Calculated properties

clean (110) surface of tungsten, surface W atom (bonded to H and 10 W, and to O of the adsorbate; 0.1 Å above the adsorbate-free surface's top heavy atom) beside the adsorbed product of the step H2O → OH* + H* (H2O dissociates at a bond to H), areal coverage of 0.88 per square nanometer / r2SCAN on r2SCAN+rVV10 geometries (remark: the product may have lower forms) / Bader charge of W (ground state): 0.29 e / Bader charge of W (with the core hole, counting its charge): -0.26 e